DFT results

orthorhombic Ba4GaSn3 [Pmm2, no. 25] | r2SCAN+rVV10 | shear modulus 18 GPa | Young's modulus 46 GPa
(001)-oriented orthorhombic RbGe3As3 surface [Pnma, no. 62] | r2SCAN+rVV10 | ionization potential 2.85 eV